Computed values

With r²SCAN, we obtain for a Ga atom (neighbours O at 1.86, 1.87, 1.92 and 1.93 Å; nearest metal Zn at 2.98 Å; 2.33 Å from the defect) at an O vacancy (charge +2; the missing O was bonded to 2 Ga and 1 Zn; nearest metals Ga at 2.3 Å, Zn at 2.6 Å, Ga at 3.0 Å, Ga at 3.4 Å and Zn at 3.4 Å) in amorphous-phase InGaZnO4 (remark: such values missed their lab check; a learned potential made the glass) a C_Q (e²qQ/h) of ⁷¹Ga of 51.7 MHz and an electric field gradient asymmetry parameter of 0.28.